First-principles data

At the PBEsol+U level, GaVO4 [No. 216] (remark: doubtful) shows a harmonic mean of the directional hole effective masses of 2.721 m₀. At the r2SCAN level, ordered Sc0.25In0.5Al0.25N [No. 82] (remark: doubtful) shows a harmonic mean of the directional hole effective masses of 3.714 m₀. At the r2SCAN level, AlB4N5 [I-4m2] shows a harmonic mean of the directional hole effective masses of 0.936 m₀. According to PBEsol, Cd4Mg2STe5 [No. 156] has a harmonic mean of the directional hole effective masses of 0.239 m₀, a Hill shear modulus of 13.75 GPa, a Young's modulus (Voigt–Reuss–Hill average) of 37.12 GPa, a c11 of 63.19 GPa and a c12 of 31.71 GPa. At the r2SCAN level, BaSnF4 [No. 38] shows a harmonic mean of the directional hole effective masses of 1.945 m₀. At the r2SCAN+D3(BJ) level, CuAuS4Cl2 [C2] shows a harmonic mean of the directional hole effective masses of 1.609 m₀, a highest Γ-point phonon frequency of the simulation cell of 659.5 cm-1 and an AuS2Cl–CuS2Cl mixing energy (C2221 endmembers as reference) of 4.039 meV atom⁻¹. According to PBEsol, TiGeP2O [No. 9] (remark: doubtful: the gap is so narrow that the bands may be inverted) has a harmonic mean of the directional hole effective masses of 0.299 m₀. According to LDA, ordered ZnGe0.5Si0.5As2 [No. 82] has a harmonic mean of the directional hole effective masses of 0.121 m₀. According to PBEsol, Li2TeBr4I2 [No. 87] has a harmonic mean of the directional hole effective masses of 0.090 m₀. According to rVV10, Cu2N2C2SO [No. 6] (remark: doubtful) has a harmonic mean of the directional hole effective masses of 1.197 m₀. At the vdW-DF-cx level, Pb2Sn3HgSe6 [No. 8] shows a harmonic mean of the directional hole effective masses of 0.355 m₀. At the r2SCAN level, Zn2Pb2SeS3 [Pm] shows a harmonic mean of the directional hole effective masses of 0.741 m₀.